{"formula": "monoclinic Ni3RhRu", "sg": "Cm", "xc": "r2SCAN meta-GGA", "theoretical density [g cm⁻³]": 10.71, "mean NN distance [Å]": 2.510, "lattice parameter a [Å]": 7.996, "cell parameter along the b axis [Å]": 3.591, "unit-cell parameter c [Å]": 5.684, "∠(a, c) of the conventional cell [°]": 133.8}
{"formula": "monoclinic AsCsH2(010) surface", "sg": "Cm", "case": "14.8 Å thin film", "xc": "SCAN+rVV10", "remark": "doubtful: it includes the strain energy of another functional's geometry", "surface energy [J/m^2]": 0.2}
{"formula": "orthorhombic O4TiV(110) surface", "sg": "C222_1", "case": "4.6 Å thin film", "xc": "r²SCAN+D3(BJ)", "ionization potential (IP) [eV]": 6.0}
{"formula": "orthorhombic AlBIn2P4", "sg": "Amm2", "case": "Pb_Al, 1 out of 4", "xc": "WC", "remark": "doubtful: it includes the strain energy of another functional's geometry", "energy of substitution [eV]": 2.3}
{"formula": "orthorhombic Hf3In6Rh4Sc3", "sg": "Amm2", "xc": "OFR2", "remark": "doubtful: it includes the strain energy of another functional's geometry", "enthalpy of formation [eV per atom]": -0.7}
{"formula": "rhombohedral BaGePd2(11-20) surface", "sg": "R-3m", "case": "8.7 Å thin film", "xc": "DFT (PBEsol)", "DOS within ~0.2 eV of E_F [states/eV per atom]": 0.837}
{"formula": "SrAuZn11", "sg": "P-1", "case": "neutral Zn vacancy (next to 1 Au, 1 Sr and 12 Zn), 26-atom cell", "xc": "r²SCAN+SOC", "DOS within ~0.4 eV of E_F [states/eV per atom]": 0.318}
{"formula": "rhombohedral CaGeO3", "sg": "R-3", "case": "V_Ca[0], 40-atom supercell, referenced to the pure elements", "xc": "HSE06 hybrid DFT", "remark": "doubtful: it includes the strain energy of another functional's geometry", "formation energy [eV]": 9.7}
{"formula": "ScRh2Si2", "sg": "I4/mmm", "case": "Ag substituting for Rh, 1 in 10", "xc": "AM05", "remark": "doubtful: it includes the strain energy of another functional's geometry", "energy of substitution [eV]": 2.4}
{"formula": "triclinic STe5", "sg": "P1", "xc": "PET-OMAD-S+D3(BJ) (machine-learned potential)", "enthalpy of formation [eV per atom]": 0.0}
{"formula": "rhombohedral BaGa2Pt", "sg": "R-3m", "case": "Y_Ba, 1 out of 8", "xc": "r2SCAN meta-GGA", "energy of substitution [eV]": 0.2}
{"formula": "ZrAu2Al", "sg": "Fm-3m", "case": "Nb substituting for Zr, 1 in 8", "xc": "HSE06 hybrid DFT", "DOS within ~0.4 eV of E_F [states/eV per atom]": 0.310}
{"formula": "rhombohedral F6NiPd(11-20) surface", "sg": "R-3", "case": "9.8 Å thin film", "xc": "PBEsol+U", "net spin moment [Bohr magnetons per atom]": 0.2}
{"formula": "rhombohedral ordered ZnTe0.75Se0.25", "sg": "R-3m", "xc": "rVV10", "enthalpy of formation [eV per atom]": -0.4}
{"formula": "Y4Pd12PS15", "sg": "R32", "xc": "r2SCAN meta-GGA", "DOS within ~0.4 eV of E_F [states/eV per atom]": 0.259}
{"formula": "β-O7Si2Y2", "sg": "C2/m", "case": "Pb_Si, 1 out of 6", "xc": "r²SCAN+rVV10", "computed largest energy gap near the Fermi level [eV]": 3.349, "computed gap between the highest occupied and lowest unoccupied levels [eV]": 3.349}